Computed values

Task: estimate the DFT (LDA) result for Mg/Hf co-substituted AlN in the layered hexagonal phase, kept flat, with cation-site fractions of 8.33% and 8.33%, respectively (wz (0001) in-plane lattice, ε∥ = +1%, 1 SQS, Al₄₀Mg₄Hf₄N₄₈) (remark: not checked against measurements).
Answer: lattice constant a 3.186 Å and lattice constant c 4.368 Å

Task: estimate the r2SCAN+rVV10 result for strontium and hafnium co-doped zinc blende GaN, 8.33 at.% Sr and 8.33 at.% Hf on the cation sublattice (zero pressure, one Ga₄₀Sr₄Hf₄N₄₈ SQS) (remark: not checked against measurements).
Answer: lattice constant a 4.605 Å

Task: estimate the DFT (LDA) result for layered hexagonal (held flat) ZnO with Li on 4.17% of the cation sites and compensating vacancies on 2.08% of the O sites (stress-free, one quasi-random Zn46Li2O47 cell) (remark: not checked against measurements).
Answer: lattice constant a 3.380 Å and lattice constant c 4.386 Å

Q: What does hybrid DFT (HSE06) give for HfO₂:La (Pca2₁, La on 12.5% of cation sites, 3.12% of O sites vacant for charge balance), dopants filling adjacent (010) cation planes in turn (fully relaxed Hf₂₈La₄O₆₂ supercell) (remark: not checked against measurements)?
A: The lattice constant a is 5.288 Å, the lattice constant b is 5.125 Å and the lattice constant c is 5.140 Å.

Task: estimate the r2SCAN+rVV10 result for Nb/N co-doped BaTiO₃ perovskite (1 Nb replacing Ti and 1 N replacing O per 8 f.u.) (most favorable arrangement found, cell and ions relaxed, space group Cm (No. 8), referred to pseudo-cubic axes a ≤ b ≤ c) (remark: not checked against measurements).
Answer: lattice constant a 4.002 Å, lattice constant b 4.002 Å, lattice constant c 4.073 Å, volume per formula unit 65.22 Å³, mean bond angle at the anions that join octahedra 171.9 degrees and largest deviation of a cell angle from 90° 0.2 degrees

Q: What does DFT (PBEsol) give for wurtzite-structure GaN containing 8.33 at.% calcium and 8.33 at.% titanium relative to total cations ((0001) growth plane, 0% biaxial strain, disorder represented by a single quasi-random Ga₄₀Ca₄Ti₄N₄₈ supercell) (remark: not checked against measurements)?
A: The lattice constant a is 3.242 Å and the lattice constant c is 5.210 Å.

Task: estimate the DFT (r2SCAN) result for Hf₀.₅Zr₀.₅O₂:Tm (Pca2₁, 6.25% cation-site substitution, 1.56% of O sites vacant for charge balance) (zero pressure, one Hf₁₅Zr₁₅Tm₂O₆₃ SQS) (remark: not checked against measurements).
Answer: lattice constant a 5.274 Å, lattice constant b 5.064 Å and lattice constant c 5.103 Å

Q: What does DFT (PBEsol) give for wurtzite ZnO with Ce on 2.08% of the cation sites and compensating vacancies on 2.08% of the cation sites (stress-free, one quasi-random Zn46CeO48 cell) (remark: not checked against measurements)?
A: The lattice constant a is 3.225 Å and the lattice constant c is 5.236 Å.

Task: estimate the r2SCAN+rVV10 result for lithium and yttrium co-doped zinc blende ZnO, 8.33 at.% Li and 8.33 at.% Y on the cation sublattice (zero pressure, one Zn₄₀Li₄Y₄O₄₈ SQS) (remark: not checked against measurements).
Answer: lattice constant a 4.576 Å

Q: What does DFT (LDA) give for halite-type GaN with iron replacing 4.17% of the host cations (zero pressure, one Ga₄₆Fe₂N₄₈ SQS) (remark: not checked against measurements)?
A: The lattice constant a is 4.184 Å.

Q: What does DFT (PBEsol) give for magnesium and molybdenum co-doped zinc blende GaN, 25 at.% Mg and 8.33 at.% Mo on the cation sublattice (zero pressure, one Ga₃₂Mg₁₂Mo₄N₄₈ SQS) (remark: not checked against measurements)?
A: The lattice constant a is 4.573 Å.

Q: What does r2SCAN+rVV10 give for zinc blende Al0.67Sc0.33N with Zn on 2.08% of the cation sites and Si on 2.08% of the cation sites (stress-free, one quasi-random Al30Sc16SiZnN48 cell) (remark: not checked against measurements)?
A: The lattice constant a is 4.530 Å.

Task: estimate the DFT (r2SCAN) result for layered hexagonal Zn₀.₆₇Mg₀.₃₃O, held flat, with Sn substituted on 4.17% of cation sites and 4.17% of cation sites left vacant for charge compensation (zero pressure, one Zn₂₈Mg₁₆Sn₂O₄₈ SQS) (remark: not checked against measurements).
Answer: lattice constant a 3.457 Å and lattice constant c 4.373 Å

Task: estimate the r2SCAN+rVV10 result for rutile TiO2 with 2 Zn for Ti and 4 Sb for Ti in 12 formula units (lowest arrangement found, stress-free, space group Cmmm, the ideal rutile cell's axes a ≤ b) (remark: not checked against measurements).
Answer: lattice constant a 4.624 Å, lattice constant b 4.624 Å, lattice constant c 3.042 Å and volume per formula unit 32.53 Å³

Task: estimate the DFT (r2SCAN) result for wurtzite ZnO with tin substituted on 2.08% of cation sites and a compensating cation-vacancy concentration of 2.08% of cation sites (zero pressure, one Zn₄₆SnO₄₈ SQS) (remark: not checked against measurements).
Answer: lattice constant a 3.249 Å and lattice constant c 5.199 Å

Task: estimate the r2SCAN+rVV10 result for Hf₀.₅Zr₀.₅O₂ (polar orthorhombic, No. 29) doped with La and Ta on 6.25% and 6.25% of the cation sites respectively ((001) growth plane, +2% biaxial strain, disorder represented by a single quasi-random Hf₁₄Zr₁₄La₂Ta₂O₆₄ supercell) (remark: not checked against measurements).
Answer: lattice constant a 5.378 Å, lattice constant b 5.180 Å and lattice constant c 5.041 Å